DFT results

The (11-20) surface of SrLaZn2Si2 (P-3m1) (4.2 Å film) was studied in hybrid DFT (HSE06), where its density of states within about 0.2 eV of the Fermi level equals 0.879 states/eV per atom.

The (11-20) face of RuCo3Cu (R3m) (3.8-Å-thick slab) was studied in DFT (r2SCAN), where its net magnetic moment equals 1.31 μB per atom.

Within vdW-DF3-opt1, the (001) surface of TaCu (P4/nmm) (15.1 Å film) (remark: doubtful: it includes the strain energy of another functional's geometry) is found to have a surface energy of 3.38 J/m².

Within BEEF-vdW, the (100) face of MgIn2Ga2 (P4/mbm) (3.6-Å-thick slab) is found to have a work function of 3.93 eV.

W4Cr5 (I4/mmm) was studied in r2SCAN+rVV10, where its density of states within about 0.2 eV of the Fermi level equals 0.513 states/eV per atom.

A neutral Mg antisite on the Ga site (6-fold site) in MgNi6Ga8 (R-3) (30-atom cell, chemical potentials of the pure elements) was studied in DFT (r2SCAN), where its formation energy equals 0.58 eV.

Ge incorporated on the C sublattice in 211 MAX phase V2AlC (sublattice concentration 1/8) was studied in LAK, where its density of states within about 0.4 eV of the Fermi level equals 0.588 states/eV per atom.

Within DFT (r2SCAN), a sheet of In7GaSe8 (remark: doubtful) is found to have an electron affinity of 4.22 eV.

Within vdW-DF-cx, F incorporated on the O sublattice (site 4 of 6) in ZrW2O8 (Pmn2_1) (sublattice concentration 1/32) (remark: doubtful: it includes the strain energy of another functional's geometry) is found to have a substitution energy of 0.10 eV.

Pb2CdS2Se (P1) was studied in DFT (r2SCAN), where its formation energy equals -0.68 eV per atom.

A (110) film of Ta4Nb4Mo (approximately 14 Å thick, indexed in the ordered unit cell, with V on the outermost Nb sites) was studied in hybrid DFT (HSE06), where its work function equals 4.60 eV.

MgHg2SSe2 (Cmc2_1) was studied in PET-OMat-S (machine-learned potential), where its volume equals 28.1 Å³ per atom.

Within DFT (r2SCAN), Pt4Cu3Al3 (P3m1) is found to have a volume of 15.4 Å³ per atom.

Within DFT-PBEsol, the (110) surface of Ta2S3 (P21/m) (11.4 Å film) is found to have a surface energy of 1.75 J/m².

Within HSE12, MnFe2Co8Ni (Cmm2) is found to have a net magnetic moment of 2.13 μB per atom.

The (110) face of Ti3Co5Al2 (P4/mmm) (4.1-Å-thick slab) was studied in r2SCAN+rVV10 (remark: doubtful: it includes the strain energy of another functional's geometry), where its surface energy equals 2.49 J/m².

The (110) face of Sc5AuAl4 (P4/mmm) (7.1-Å-thick slab) was studied in hybrid DFT (HSE06), where its density of states within about 0.2 eV of the Fermi level equals 0.607 states/eV per atom.

Within DFT (r2SCAN), the (10-10) face of Pd3AgCu2 (P-3m1) (4.7-Å-thick slab) is found to have a density of states within about 0.2 eV of the Fermi level of 0.686 states/eV per atom.

Within HISS, CdZnSeTe (Cc) is found to have a calculated smallest direct gap of 2.051 eV.

Within hybrid DFT (HSE06), Ti2NbSb (P4/mmm) is found to have a volume of 17.9 Å³ per atom.

Within r2SCAN+SOC, the (11-20) face of Sc3Zr (P-6m2) (9.8-Å-thick slab) is found to have a work function of 3.15 eV.

Within SOGGA, a (010) film of WIrCo2 (thickness ≈ 9 Å, indexed as {10-10} in the underlying hexagonal cell) is found to have a density of states within about 0.2 eV of the Fermi level of 1.151 states/eV per atom, a spin polarisation near the Fermi level of -2.78 % and a largest spin moment on one atom of 0.448 μB.

YRhBi2 (C2/m) was studied in DFT (r2SCAN) (remark: doubtful: the cells may differ in a second way, such as a distortion that only some of them made, so their differences needn't come from the stated change), where its density of states within about 0.4 eV of the Fermi level equals 0.678 states/eV per atom.

A neutral Ga interstitial in In2Ga3N5 (I-4m2) (50-atom cell, from the pure elements) was studied in DFT-PBEsol, where its formation energy equals 5.32 eV.

Y2Au2Zn3 (C2/m) was studied in DFT (r2SCAN), where its density of states within about 0.4 eV of the Fermi level equals 0.528 states/eV per atom.

The (110) face of ZrCu2Zn (Fm-3m) (4.3-Å-thick slab) was studied in HSE12s (remark: doubtful: it includes the strain energy of another functional's geometry), where its surface energy equals 1.50 J/m².

The (101) surface of CsHS (I4/m) (12.0 Å film) was studied in hybrid DFT (HSE06), where its electron affinity equals 0.95 eV.

Within DFT (r2SCAN), a (110) film of Al2SbBi (film thickness ~9 Å) is found to have a calculated band gap of 0.85 eV.

Within vdW-DF-C09, Ba2N2Cl (C2/c) (remark: doubtful: it includes the strain energy of another functional's geometry) is found to have a formation energy of -1.67 eV per atom.

Co substituting for Cu in Cu (Fm-3m) (6.25% Co) was studied in TM, where its density of states within about 0.4 eV of the Fermi level equals 0.378 states/eV per atom, its spin polarisation near the Fermi level equals -17.73 %, its net spin moment of the cell equals 1.511 μB and its largest spin moment on one atom equals 1.602 μB.

In incorporated on the Si sublattice in Na4MgSi2Se6 (C2) (sublattice concentration 1/4) was studied in DFT (r2SCAN), where its net spin moment of the cell equals 1 μB and its largest spin moment on one atom equals 0.118 μB.

Within PET-OMat-S (machine-learned potential), the (0001) face of Cu2Sn3 (R-3c) (10.5-Å-thick slab) is found to have a surface energy of 0.74 J/m².